DFT results

| crystal | symmetry | system | method | remark | result |
|---|---|---|---|---|---|
| Ca2GeS4 | P21/m | - | DFT-LDA | doubtful: it includes the strain energy of another functional's geometry | formation energy per atom -1.45 eV per atom |
| CuFe3PtNi | Pmm2 | external pressure of 2.5 GPa | GAM | - | net magnetic moment μ 1.62 Bohr magnetons per atom |
| Al4Si2SeS | Aem2 | - | r²SCAN+D3(BJ) | doubtful: it includes the strain energy of another functional's geometry | ΔE relative to the I-4 configuration 33.65 meV atom⁻¹ |
| Ga5Al3Se7S | P3m1 | +3% shear strain between [11-20] and [0001] | HSE06+D3(BJ) | - | calculated VBM–CBM gap 1.72 eV |
| NaCrO2 (sodium chromite) | C2/m | - | SCAN+rVV10 | - | net magnetic moment μ 0.00 Bohr magnetons per atom |
| Hf4InGa | Cmmm | - | PET-MAD-S 1.6 (machine-learned potential) | - | bulk modulus B0 111 GPa |
| Sr2AlNbO6 (strontium aluminum niobate) | Fm-3m | - | HSE06 hybrid DFT | - | Hill-averaged Poisson ratio 0.241; aggregate compressional wave velocity VP 7.847 km/s; vt (polycrystal) 4.583 km/s; Debye temperature ΘD from the average sound velocity 665.9 K |
| Sn3Ge2Si7 | Cm | +1.2% strain applied along the [001] axis | GFN1-xTB (tight binding) | - | volume per atom 24.3 Å³/atom |